DFT results

monoclinic hafnia, vacancy on the O sublattice, charge -1, spin 1/2, on the O site with 4 Hf at a mean 2.20 Å, about C1 symmetry, nucleus: Hf with 6 O at 2.09 to 2.21 Å, 3.26 Å from the atom with the most spin; PBEsol on HSE06 geometries (remark: hardly checked against measurements for such a metal; the orbital term is left out, and may be large; the isotropic part lacks core polarization); ¹⁷⁷Hf isotropic hyperfine parameter a_iso -7.88 MHz; b(¹⁷⁷Hf) in A∥ = a + 2b 6.96 MHz